r2SCAN+rVV10 gives an orthorhombic La2AuCu(110) slab (#31) (7.9 Å film) a workfunction of 2.99 eV.
PBEsol predicts that the (110) surface of Ru2ZnAl3 (P4/mmm) (8.8 Å film) has a workfunction of 4.67 eV.
N12 gives an orthorhombic Sc3NiZn2(100) slab (#65) (11.6 Å film) a workfunction of 3.31 eV.
PBEsol gives an orthorhombic TiVGe(001) slab (#62) (16.0 Å film) a workfunction of 4.35 eV.
LDA gives a tetragonal Ca5Mg4Y(110) slab (#123) (5.5 Å film) a workfunction of 1.87 eV.
r2SCAN+D3(BJ)-ATM predicts that a neutral vacancy on the chlorine sublattice (VCl) in a sheet of AgBrCl (36-atom cell) (remark: doubtful) has a workfunction of 6.55 eV.
PBEsol gives the (110) surface of Ba3Ga2 (C2/c) (18.4 Å film) a workfunction of 2.32 eV.
PBEsol predicts that an orthorhombic CaAs2(001) slab (#62) (15.5 Å film) has a workfunction of 3.48 eV.
r2SCAN gives the (010) surface of Ta11Nb (Cmmm) (13.9 Å film) a workfunction of 4.84 eV.
r2SCAN gives a trigonal Mg2Pd3Sn(10-10) slab (#164) (15.6 Å film) a workfunction of 3.78 eV.
HSE06 gives a triclinic La8CuSn2(010) slab (#2) (12.9 Å film) a workfunction of 3.19 eV.
LDA predicts that a L12 Ni3Si(311) slab (5.2 Å film) has a workfunction of 4.81 eV.
r2SCAN+rVV10 gives a monoclinic Ba2MgAl2As4(010) slab (#12) (6.1 Å film) (remark: doubtful: the cell's symmetry or starting geometry may have kept it from a lower structure) a workfunction of 3.36 eV.
r2SCAN predicts that the (100) surface of TaFe2Pt (I-4m2) (7.4 Å film) has a workfunction of 4.62 eV.
SG4 predicts that a monoclinic Ag2In3Sn2(110) slab (#12) (8.4 Å film) has a workfunction of 3.93 eV.
OFR2 predicts that a (001) film of TiPt4 (about 14 Å thick (on the ordered crystal's own axes), with Ir for the outermost Pt) has a workfunction of 4.75 eV.
r2SCAN predicts that a (110)-oriented slab of Zr3Ag5 (about 7 Å thick, with Zn for the outermost Ag) has a workfunction of 4.00 eV.
r2SCAN gives the (001) surface of Hf4NbN4 (I4/m) (9.1 Å film) a workfunction of 2.92 eV.
PBEsol gives an orthorhombic MgRhSi2(010) slab (#63) (4.5 Å film) a workfunction of 4.32 eV.
HISS gives the (11-20) surface of CaPtP (P-6m2) (16.1 Å film) a workfunction of 3.97 eV.
r2SCAN+SOC gives the (110) surface of SrMgLaIn (P4mm) (8.4 Å film) a workfunction of 3.11 eV.
r2SCAN gives an orthorhombic Hf2Zn3(001) slab (#63) (4.2 Å film) a workfunction of 4.02 eV.
PBEsol gives an orthorhombic PtNi5Al6(010) slab (#65) (6.2 Å film) a workfunction of 4.77 eV.
HSE06 gives a tetragonal Ti2Mo(001) slab (#139) (9.4 Å film) a workfunction of 3.44 eV.
HSE12 predicts that a (111)-oriented slab of Cr2Pt6B (about 14 Å thick (on the ordered crystal's own axes)) has a workfunction of 5.64 eV.
HSE06 predicts that a (100)-oriented slab of Hf5C4N (about 11 Å thick ({310} on the underlying cubic axes)) (remark: doubtful) has a workfunction of 3.42 eV.
HSE06 predicts that a (100) film of V4Rh5 (about 8 Å thick ({110} on the underlying cubic axes)) has a workfunction of 4.25 eV.
HISS+SOC predicts that the (110) surface of TiIrZn2 (F-43m) (10.8 Å film) (remark: doubtful: the cell's symmetry or starting geometry may have kept it from a lower structure) has a workfunction of 4.53 eV.
MS0 gives a (100) film of Ti2Pt (about 8 Å thick) a workfunction of 3.73 eV.
PBEsol predicts that a tetragonal AgInSn2(110) slab (#123) (4.7 Å film) has a workfunction of 4.44 eV.
HSE06 gives a (11-20)-oriented slab of KPtF6 (about 7 Å thick, with H for the outermost F) a workfunction of 7.88 eV.
r2SCAN gives an orthorhombic USi(010) slab (#62) (5.2 Å film) (remark: doubtful) a workfunction of 3.78 eV.